Computed values

| crystal | space group | case | functional | remark | surface energy [J/m2] |
|---|---|---|---|---|---|
| PbSnSSe | R3m | (11-20) surface, 8.4 Å film | MS1 | doubtful: it includes the strain energy of another functional's geometry | 0.19 |
| RaO | P6_3/mmc, no. 194 | (11-20) slab, 11.6 Å film | r²SCAN+SOC | doubtful: it includes the strain energy of another functional's geometry | 0.54 |